Zr₃TiSb₂P₂ (space group #156) / r2SCAN / mean Bader basin volume (Zr): 14.6 Å³ / mean Bader basin volume (Ti): 10.8 Å³ / mean Bader basin volume (Sb): 30.9 Å³ / mean Bader basin volume (P): 23.7 Å³
Y₄IrSeS₂ (space group #10) / r2SCAN / mean Bader basin volume (Y): 15.4 Å³ / mean Bader basin volume (Ir): 33.9 Å³ / mean Bader basin volume (Se): 30.9 Å³ / mean Bader basin volume (S): 28.8 Å³